DFT results

Mg₄AsBr₄Cl (space group P6̄)
functional: LDA
B0: 38 GPa

Bi4Se2S3Te (space group Cm)
functional: PET-OMat-S+D3(BJ) (machine-learned potential)
B0: 28 GPa

SrBaNF (space group R3m)
functional: SevenNet-l3i5 (machine-learned potential)
B0: 43 GPa

PtNi4Al5 (space group P4/mmm)
functional: PBEsol
B0: 179 GPa

AlGaSc₂Se₆ (space group R3)
functional: PET-OMAD-S (machine-learned potential)
B0: 72 GPa

ZnAuTiHf₃ (space group Cm)
functional: PET-OMat-S (machine-learned potential)
B0: 115 GPa

Sn₂ZnMg₃Si₂O₁₂ (space group R3)
functional: MACE-MPA-0+D3(BJ) (machine-learned potential)
B0: 162 GPa

AlIn₅As₆ (space group Cm)
functional: PBE
B0: 51 GPa